First-principles data

DFT-r2SCAN run on β-SrCN2 (space group R-3m) finished: mean Sr on-site force constant = 107 N/m, mean C on-site force constant = 854 N/m, mean N on-site force constant = 477 N/m
r²SCAN+rVV10 run on AcPaS4 (space group P4/mmm) finished: mean Ac on-site force constant = 129 N/m, mean Pa on-site force constant = 157 N/m, mean S on-site force constant = 100 N/m
DFT-r2SCAN run on Al2SnO4F2 (space group Pnma) finished: mean Al on-site force constant = 326 N/m, mean Sn on-site force constant = 519 N/m, mean O on-site force constant = 302 N/m, mean F on-site force constant = 131 N/m
DFT-r2SCAN run on L12 Pd3Sn (space group Pm-3m) finished: mean Pd on-site force constant = 115 N/m, mean Sn on-site force constant = 105 N/m
DFT-r2SCAN run on Rb2(NH3)2C2 (space group C2/m) finished: mean Rb on-site force constant = 30 N/m, mean C on-site force constant = 440 N/m, mean N on-site force constant = 706 N/m, mean H on-site force constant = 246 N/m
DFT-r2SCAN run on double perovskite Gd2MgIrO6 finished: mean Gd on-site force constant = 183 N/m, mean Mg on-site force constant = 183 N/m, mean Ir on-site force constant = 612 N/m, mean O on-site force constant = 186 N/m
r²SCAN+rVV10 run on CuAlSnSe4 (space group I-4) finished: mean Cu on-site force constant = 62 N/m, mean Al on-site force constant = 168 N/m, mean Sn on-site force constant = 186 N/m, mean Se on-site force constant = 128 N/m
r²SCAN+U run on Y2FeAlO6 (space group P21/c) finished: mean Y on-site force constant = 229 N/m, mean Fe on-site force constant = 269 N/m, mean Al on-site force constant = 296 N/m, mean O on-site force constant = 202 N/m
DFT-r2SCAN run on KNaV2O6 (space group C2/c) finished: mean K on-site force constant = 44 N/m, mean Na on-site force constant = 51 N/m, mean V on-site force constant = 794 N/m, mean O on-site force constant = 258 N/m
DFT-r2SCAN run on ZnSnO2 (space group C2/m) finished: mean Zn on-site force constant = 162 N/m, mean Sn on-site force constant = 172 N/m, mean O on-site force constant = 162 N/m
DFT-r2SCAN run on magnesium aluminate spinel (space group Fd-3m) finished: mean Mg on-site force constant = 239 N/m, mean Al on-site force constant = 334 N/m, mean O on-site force constant = 279 N/m
r²SCAN+U run on V2MoSiO6 (space group P1) finished: mean V on-site force constant = 287 N/m, mean Mo on-site force constant = 336 N/m, mean Si on-site force constant = 404 N/m, mean O on-site force constant = 257 N/m